PBE0-D3(BJ)//ωB97X-D3(BJ) predicts that the gas-phase reaction CoCp(CO)2 + SiF(OSiH3)3 → CoF(CO)2 + Si(OSiH3)3(cyclo[CHCHCHCHCH]) (second reactant: a molecular model of a fluoride; surface modeled: silica) (remark: not checked against measurements) has a ΔH_r(T = 298 K) of 211.1 kJ/mol.
r2SCAN-D4//ωB97X-D3(BJ) gives the gas-phase ligand exchange Mo((CH3)3CN)2(N(CH3)2)2 + BH3 → MoH((CH3)3CN)2(N(CH3)2) + BH2N(CH3)2 (remark: not checked against measurements) a ΔH_r(T = 298 K) of -108.8 kJ/mol.
CCSD(T)//ωB97X-D3(BJ) predicts that the protolytic elimination of HCl from Sn(CH3O)3Cl + CH3OH to form Sn(CH3O)4 in the gas phase has a ΔH_r(T = 298 K) of 58.8 kJ/mol.
r2SCAN-D4//ωB97X-D3(BJ) predicts that the protolytic elimination of CH4 from Ga(CH3O)2(CH3) + CH3OH to form Ga(CH3O)3 in the gas phase has a ΔH_r(T = 298 K) of -54.8 kJ/mol.
r2SCAN-D4//ωB97X-D3(BJ) predicts that the gas-phase abstraction Pt(CH3)2(cod) + Br → Pt(cyclo[CH2CH2CHCHCH2CHCHCH])(CH3)2 + HBr (cod: 1,5-cyclooctadiene) (remark: the same calculation in ωB97M-V missed its lab check on transition metals' reaction enthalpies) has a ΔH_r(T = 298 K) of -14.4 kJ/mol.
PW6B95-D3(BJ)//ωB97X-D3(BJ) predicts that the gas-phase reaction between OsO4 and N2H4 yielding the addition product OsO3(NH2NH)(OH) (remark: not checked against measurements; a species has a lower, rearranged form) has a ΔH_r(T = 298 K) of 43.0 kJ/mol.
ωB97M-V//ωB97X-D3(BJ) gives the gas-phase ligand exchange Ir(hfac)(CO)2 + Zn(C2H5)2 → Ir(C2H5)(CO)2 + Zn(C2H5)(hfac) (hfac: hexafluoroacetylacetonate) (remark: not checked against measurements) a ΔH_r(T = 298 K) of 10.6 kJ/mol, a ΔG of reaction at 100 °C and 1 bar of 8.6 kJ/mol, a ΔG of reaction at 200 °C and 1 bar of 8.0 kJ/mol, a ΔG of reaction at 300 °C and 1 bar of 7.3 kJ/mol and a ΔG of reaction at 400 °C and 1 bar of 6.5 kJ/mol.
PBE0-D3(BJ)//ωB97X-D3(BJ) gives the gas-phase protolysis HfCl2I2 + HI → HfClI3 + HCl (remark: the same calculation in ωB97M-V missed its lab check on transition metals' reaction enthalpies) a ΔH_r(T = 298 K) of 12.7 kJ/mol.
PBE0-D3(BJ)//ωB97X-D3(BJ) predicts that the gas-phase ligand exchange HfH2Cl2 + BH3 → HfH3Cl + BH2Cl (remark: not checked against measurements) has a ΔH_r(T = 298 K) of 116.8 kJ/mol.
ωB97M-V//ωB97X-D3(BJ) gives the gas-phase reaction of Nb((CH3)3CN)(N(CH3)2)3 with CH3OH to form the addition product Nb((CH3)3CNH)(N(CH3)2)3(CH3O) (remark: not checked against measurements) a ΔH_r(T = 298 K) of -76.9 kJ/mol, a ΔG of reaction at 100 °C and 1 bar of -15.2 kJ/mol, a ΔG of reaction at 200 °C and 1 bar of 1.6 kJ/mol, a ΔG of reaction at 300 °C and 1 bar of 18.3 kJ/mol and a ΔG of reaction at 400 °C and 1 bar of 34.9 kJ/mol.
PBE0-D3(BJ)//ωB97X-D3(BJ) predicts that the gas-phase abstraction Zr(N(CH3)2)4 + OH → Zr(CH3NCH2)(N(CH3)2)3 + H2O (remark: the same calculation in ωB97M-V missed its lab check on transition metals' reaction enthalpies) has a ΔH_r(T = 298 K) of -123.4 kJ/mol.
ωB97M-V//ωB97X-D3(BJ) predicts that the metathesis reaction SiBr4 + Al(C2H5)3 → SiBr3CH2CH3 + Al(C2H5)2Br in the gas phase (remark: not checked against measurements) has a ΔH_r(T = 298 K) of -125.1 kJ/mol, a ΔG of reaction at 100 °C and 1 bar of -131.0 kJ/mol, a ΔG of reaction at 200 °C and 1 bar of -132.8 kJ/mol, a ΔG of reaction at 300 °C and 1 bar of -134.6 kJ/mol and a ΔG of reaction at 400 °C and 1 bar of -136.5 kJ/mol.
CCSD(T)//ωB97X-D3(BJ) predicts that the abstraction reaction RhH(CO)4 + O → Rh(CO)4 + OH in the gas phase (remark: the same calculation in ωB97M-V missed its lab check on transition metals' reaction enthalpies) has a ΔH_r(T = 298 K) of -132.3 kJ/mol.
PBE0-D3(BJ)//ωB97X-D3(BJ) predicts that the gas-phase protolysis of SiF2(CH3)(N(CH3)2) by HF to SiF3N(CH3)2 + CH4 has a ΔH_r(T = 298 K) of -136.1 kJ/mol.
ωB97M-V//ωB97X-D3(BJ) predicts that the gas-phase ligand exchange Ni(acac)2 + Al(CH3)3 → Ni(acac)(CH3) + Al(acac)(CH3)2 (acac: acetylacetonate) (remark: not checked against measurements; a ground state's spin is unsure) has a ΔH_r(T = 298 K) of -69.7 kJ/mol, a ΔG of reaction at 100 °C and 1 bar of -70.8 kJ/mol, a ΔG of reaction at 200 °C and 1 bar of -71.8 kJ/mol, a ΔG of reaction at 300 °C and 1 bar of -72.9 kJ/mol and a ΔG of reaction at 400 °C and 1 bar of -74.1 kJ/mol.
ωB97M-V//ωB97X-D3(BJ) gives the gas-phase ligand exchange CuCl + Si(CH3)3(N(CH3)2) → Cu(N(CH3)2) + SiCl(CH3)3 (remark: not checked against measurements) a ΔH_r(T = 298 K) of 96.9 kJ/mol, a ΔG of reaction at 100 °C and 1 bar of 92.6 kJ/mol, a ΔG of reaction at 200 °C and 1 bar of 90.9 kJ/mol, a ΔG of reaction at 300 °C and 1 bar of 89.1 kJ/mol and a ΔG of reaction at 400 °C and 1 bar of 87.3 kJ/mol.
ωB97M-V//ωB97X-D3(BJ) gives the gas-phase reaction between RuH2(PF3)4 and CH3 yielding RuH(PF3)4 and CH4 by abstraction (remark: this method missed its lab check on transition metals' reaction enthalpies) a ΔH_r(T = 298 K) of -113.5 kJ/mol, a ΔG of reaction at 100 °C and 1 bar of -111.6 kJ/mol, a ΔG of reaction at 200 °C and 1 bar of -110.7 kJ/mol, a ΔG of reaction at 300 °C and 1 bar of -109.6 kJ/mol and a ΔG of reaction at 400 °C and 1 bar of -108.3 kJ/mol.
r2SCAN-D4//ωB97X-D3(BJ) gives the gas-phase ligand exchange Ni(Me-amd)2 + AlH3 → NiH(Me-amd) + AlH2(Me-amd) (Me-amd: N,N'-dimethylacetamidinate) (remark: not checked against measurements) a ΔH_r(T = 298 K) of -46.8 kJ/mol.
PW6B95-D3(BJ)//ωB97X-D3(BJ) predicts that the gas-phase abstraction WO2Cl2 + SiCl3 → WO2Cl + SiCl4 (remark: the same calculation in ωB97M-V missed its lab check on transition metals' reaction enthalpies; strong spin-orbit coupling is left out) has a ΔH_r(T = 298 K) of -4.6 kJ/mol.
PW6B95-D3(BJ)//ωB97X-D3(BJ) gives the protolytic elimination of HCl from Ru(NH2)Cl3 + NH3 to form Ru(NH2)2Cl2 in the gas phase (remark: the same calculation in ωB97M-V missed its lab check on transition metals' reaction enthalpies) a ΔH_r(T = 298 K) of 12.8 kJ/mol.
PBE0-D3(BJ)//ωB97X-D3(BJ) gives the gas-phase insertion reaction of SiHCl with WF6 giving W(SiHClF)F5 (remark: the same calculation in ωB97M-V missed its lab check on transition metals' reaction enthalpies) a ΔH_r(T = 298 K) of -171.1 kJ/mol.
PBE0-D3(BJ)//ωB97X-D3(BJ) predicts that the gas-phase oxidative addition Ir(C2H4)(acac) + CH4 → IrH(C2H4)(acac)(CH3) (acac: acetylacetonate) (remark: the same calculation in ωB97M-V missed its lab check on transition metals' reaction enthalpies) has a ΔH_r(T = 298 K) of -96.3 kJ/mol.
r2SCAN-D4//ωB97X-D3(BJ) gives the gas-phase abstraction MoCp2Cl2 + SiH3 → MoCp2Cl + SiH3Cl (remark: the same calculation in ωB97M-V missed its lab check on transition metals' reaction enthalpies) a ΔH_r(T = 298 K) of -152.9 kJ/mol.
r2SCAN-D4//ωB97X-D3(BJ) gives the gas-phase insertion reaction of GeH2 with SiHCl3 giving GeH2ClSiHCl2 a ΔH_r(T = 298 K) of -159.1 kJ/mol.